Computed values

At the transition-state theory on rev-vdW-DF2//r2SCAN+rVV10 level, the reaction RuCpEt(CO)2 → Ru(C5H5)Et(CO)* + CO (RuCpEt(CO)2 = dicarbonyl(cyclopentadienyl)(ethyl)ruthenium) on Cu$_{2}$O(100) model of the Cu native oxide, with 5.6 bridging OH sites per nm² (1.43 nm² supercell, gas pressure 10 Pa) (remark: this method missed its lab check on sticking probabilities; a lower path may exist; with estimated vibrations) shows a log10 of the net rate per site in s⁻¹, ignoring competing reactions (150 °C) of -15.7, a log10 of the net rate per site in s⁻¹, ignoring competing reactions (250 °C) of -13.1, a log10 of the net rate per site in s⁻¹, ignoring competing reactions (350 °C) of -11.2 and a log10 of the net rate per site in s⁻¹, ignoring competing reactions (450 °C) of -9.9.
At the ωB97M-V/SMD//B3LYP-D4 level, the aqueous cleavage of the Ge-Ge bond of GeH2(GeH3)-GeH3 (a cluster model of germanium) by water (helped by F⁻) (3 further explicit waters, etchant at 1 mol/L, direct path with no adduct) (remark: this method missed its lab check; no saddle was found, so a constrained structure stands in for it) shows a Gibbs energy of the first transition state relative to the separated reactants (Ge-O forms, Ge-Ge breaks and H transfer, 25 °C) of 145.4 kJ/mol.
At the rev-vdW-DF2 level, SiH$_{2}$F$_{2}$ adsorbed on Si-terminated IrSi(011) (axes b < a < c) (remark: some starts fell apart, so it may be short-lived) shows a longest F-Si bond length within the adsorbate of 1.61 Å and a Si-H bond length within the adsorbate of 1.48 Å.
At the PBEsol on r2SCAN geometries level, an extra Cu atom in porous organosilicate glass (SiCOH) with two methyl groups to three Si (+1 charge state, average over supercells) (remark: not checked against measurements; the glass is a bond-switching model) shows a barrier to migrate 10 Å from its lowest site of 0.81 eV.
At the r2SCAN ΔSCF on r2SCAN+rVV10 geometries level, an N atom (bonded to H, C and Si, and to Al of the surface; one of 2 alike) of intact adsorbed SiH2(NHtBu)2 on bare alpha-Al$_{2}$O$_{3}$ (0001) (at a coverage of 0.73/nm²) (remark: its lab check passed, but had no case like this; partly dissociated, with a bond stretched by over 18%; a bond of the surface opens) shows a core-level N 1s binding energy (from the vacuum level of the adsorbate-free surface, calibrated to one measured line) of 403.43 eV.
According to r²SCAN, an In atom (bonded to 5 O; 3.79 Å from the defect) at an O vacancy holding one H (charge -1; as H on metal; the missing O was bonded to 1 Ga and 2 Zn; nearest metals Zn at 1.8 Å, Zn at 2.5 Å, Ga at 2.7 Å, Zn at 3.4 Å and Ga at 3.8 Å) in a-InGaZnO$_{4}$ at a low density of 5.53 g/cm³ (remark: such values missed their lab check, which had only other elements; a learned potential made the glass; metals trap two of the electrons, and in HSE06 such forms are almost never as stable as charge +1) has a quadrupole coupling C_Q of ¹¹⁵In of -266 MHz and a field-gradient asymmetry η of 0.67.
At the r2SCAN with HSE06 band edges level, a magnesium atom occupying a carbon lattice site in 4H-CSi (P6$_{3}$mc) (2a site, 4-fold coordinated by Si, average neighbour distance 1.89 Å, with elemental reservoirs) (remark: not checked against measurements) shows a formation energy with Fermi level in mid gap of 8.51 eV and a most stable charge with Fermi level in mid gap of 2 e.
At the RPBE//rev-vdW-DF2 level, the reaction cyclo[C(CH3)(NCH3)N(CH3)Si]* → SiN(C(CH3)(NCH3))(CH3)* on Ru(10-11) (remark: a pose with a barely broken bond is lower; DFT didn't follow the whole path) shows an activation barrier from the adsorbed reactant of 0.62 eV.
According to optB88-vdW//r2SCAN+rVV10, the reaction OH* + Si(nBu)(OH)3 → C4H11O3Si* + H2O (Si(nBu)(OH)3 = butyltrihydroxysilane) on methylated amorphous SiO$_{2}$ with 2.8 Si-CH$_{3}$/nm² and 1.4 OH/nm² (model of SiOCH) (slab cell with a surface area of 1.45 nm²) (remark: not checked against measurements; one patch of a glass that a learned potential made; the slab may have a lower form) has a reaction energy (from the separated reactants to the adsorbed products) of -1.11 eV, a reaction energy (from the separated reactants to the separated products) of -0.78 eV and a desorption energy of the gaseous product of 0.33 eV.
According to PBEsol ΔSCF on r2SCAN geometries, Cl on Se's site next to P on Se's site in 2H-WSe2 (P63/mmc) (2H polytype, at the measured lattice, charge 0, atom: W with 1 P at 2.43 Å, 1 Cl at 2.47 Å and 4 Se at 2.51 to 2.54 Å, 2.4 Å from the defect) (remark: such values missed their lab check, which had only other elements) has a core-level W 4f binding-energy shift (relative to the perfect crystal) of 0.07 eV.
According to r²SCAN, a Zn atom (bonded to 4 O; 2.11 Å from the defect) at interstitial H (charge -1; as a hydroxyl; nearest metals Zn at 2.1 Å, In at 2.5 Å, In at 2.5 Å, In at 2.6 Å and In at 3.2 Å) in a-InZnO (In:Zn = 5:1) (remark: not checked against measurements; a learned potential made the glass; it may ionize in a larger cell; metals trap two of the electrons, and in HSE06 such forms are almost never as stable as charge +1; without the cell's charged background, about 0.2 eV higher per unit of positive charge; with the core hole its sign may differ) has an initial-state Zn 1s binding-energy shift (relative to its element's mean in the defect-free film) of 0.66 eV and an initial-state Zn 1s binding-energy shift (relative to the same atom without the defect) of 0.48 eV.
According to optB88-vdW//r2SCAN+rVV10, MoO2Cl2 adsorbed on clean (0001) facet of Co (slab cell with a surface area of 0.84 nm²) (remark: not checked against measurements) has a molecular adsorption energy (negative if bound) of -2.23 eV.